Simulation summary

Ca4SbAsBr2 [P2/m] | r²SCAN + SOC | SOC-induced valence-band spin splitting 0.00 meV | coefficient α of the SOC-induced valence-band spin splitting 0.00 eV Å | conduction-band spin splitting 0.00 meV | spin-splitting coefficient αCB 0.00 eV Å
BaY2MgO5 [Immm] | r²SCAN + SOC | SOC-induced valence-band spin splitting 0.00 meV | coefficient α of the SOC-induced valence-band spin splitting 0.00 eV Å | conduction-band spin splitting 0.00 meV | spin-splitting coefficient αCB 0.00 eV Å